At the DFT (PBE) level, ordered Mg0.125Zn0.875S (space group Pm) shows a directionally averaged hole effective mass (harmonic mean) of 0.460 m₀.
According to r2SCAN+rVV10, LaScTa2S8 (space group Cm) has a directionally averaged hole effective mass (harmonic mean) of 2.236 m₀.
At the r2SCAN meta-GGA level, Ti2SiO6 (space group C2) (-3% [001] uniaxial strain, lateral dimensions fixed) (remark: doubtful) shows a directionally averaged hole effective mass (harmonic mean) of 2.165 m₀.
At the DFT (PBE) level, ordered Ge0.75Si0.25 (space group R-3m) (remark: doubtful: the gap is so narrow that the bands may be inverted) shows a directionally averaged hole effective mass (harmonic mean) of 0.053 m₀.
At the DFT (PBE) level, RbScPBr (space group R3m) (remark: doubtful) shows a directionally averaged hole effective mass (harmonic mean) of 1.711 m₀.
According to GFN1-xTB (tight binding), ordered Zr0.25Ti0.75O2 (space group Cmmm) has a directionally averaged hole effective mass (harmonic mean) of 0.879 m₀.
According to mBJ, Pb2ZrSnO6 (space group Pmm2) (+1.5% uniaxial deformation along [100]) (remark: doubtful) has a directionally averaged hole effective mass (harmonic mean) of 1.070 m₀.
According to DFT (PBEsol), Ti2SiGeN4O2 (space group P1) (remark: doubtful) has a directionally averaged hole effective mass (harmonic mean) of 1.782 m₀.
At the rev-vdW-DF2 level, GeTiO3 (space group R-3) (-1% (0001) biaxial strain) shows a directionally averaged hole effective mass (harmonic mean) of 0.599 m₀, an E_strain of 2.389 meV atom⁻¹ and a mean biaxial stress (tension positive) of -2.501 GPa.
At the SCAN level, YLuAl2O6 (space group P-3m1) (+3.6% uniaxial deformation along [0001]) shows a directionally averaged hole effective mass (harmonic mean) of 1.319 m₀, an E_strain of 7.517 meV atom⁻¹ and a uniaxial normal stress (compression negative) of 6.141 GPa.
At the DFT (PBE) level, Cd2ZnTe3 (space group Cm) (-1% uniaxial strain along [001]) shows a directionally averaged hole effective mass (harmonic mean) of 0.156 m₀, an E_strain of 0.532 meV atom⁻¹ and a uniaxial normal stress (compression negative) of -0.434 GPa.
At the DFT-LDA level, WMoS2Se2 (space group P3m1) (+1% uniaxial deformation along [11-20]) shows a directionally averaged hole effective mass (harmonic mean) of 0.739 m₀, an E_strain of 1.194 meV atom⁻¹ and a uniaxial normal stress (compression negative) of 2.051 GPa.